Calculated properties

non-crystalline In-Ga oxide of metal composition In:Ga = 1:5, Ga atom (neighbours O at 1.82, 1.87 and 1.87 Å; H at 1.53 Å; nearest metal Ga at 3.13 Å; 1.53 Å from the defect) at interstitial H (charge -1; as H on metal; nearest metals Ga at 1.5 Å, In at 2.2 Å, Ga at 2.7 Å, Ga at 3.1 Å and Ga at 3.2 Å) by LAK on r2SCAN geometries (remark: such values missed their lab check; a learned potential made the glass; usually not the lowest form at this charge; the sign means little, as η is near 1) → quadrupole coupling C_Q of ⁷¹Ga -20.2 MHz, field-gradient asymmetry η 0.93
non-crystalline Ga-Zn oxide of metal composition Ga:Zn = 2:1, Ga atom (bonded to 4 O; 2.51 Å from the defect) at interstitial H (charge +1; as a hydroxyl; nearest metals Zn at 2.4 Å, Ga at 2.5 Å, Ga at 2.8 Å, Ga at 2.8 Å and Ga at 2.9 Å) by r2SCAN (remark: such values missed their lab check; a learned potential made the glass; includes a lasting rearrangement of the glass) → quadrupole coupling C_Q of ⁷¹Ga -13.9 MHz, field-gradient asymmetry η 0.77
amorphous In-Ga oxide (In:Ga = 1:2), Ga atom (bonded to 4 O; to 5 O without the defect; 2.33 Å from the defect) at an O vacancy holding one H (charge +1; as H on metal; the missing O was bonded to 1 In and 2 Ga; nearest metals Ga at 1.9 Å, In at 2.2 Å, Ga at 2.3 Å, Ga at 3.1 Å and Ga at 3.7 Å) by HSE06 on r2SCAN geometries (remark: such values missed their lab check; a learned potential made the glass) → quadrupole coupling C_Q of ⁷¹Ga 30.1 MHz
amorphous Ga₂O₃, Ga atom (bonded to 4 O; 3.05 Å from the defect) at an O vacancy (charge +2; the missing O was bonded to 3 Ga; nearest metals Ga at 2.1 Å, Ga at 2.1 Å, Ga at 2.2 Å, Ga at 3.1 Å and Ga at 3.1 Å) by HSE06 on r2SCAN geometries (remark: such values missed their lab check; a learned potential made the glass) → quadrupole coupling C_Q of ⁷¹Ga -24.0 MHz
non-crystalline Ga-Zn oxide of metal composition Ga:Zn = 5:1, Ga atom (with a share of the trapped electrons; neighbours O at 1.83, 1.88 and 1.93 Å; nearest metal Ga at 2.45 Å; 1.48 Å from the defect) at an O vacancy with one H 2.1 Å away (charge -1; as H on metal; the missing O was bonded to 3 Ga; the metals nearest to the vacant site are Ga at 1.5 Å, Ga at 1.6 Å, Ga at 2.1 Å, Ga at 3.2 Å and Zn at 3.3 Å) by HSE06 on r2SCAN geometries (remark: such values missed their lab check; a learned potential made the glass; metals trap two of the electrons) → quadrupole coupling C_Q of ⁷¹Ga 20.1 MHz, field-gradient asymmetry η 0.49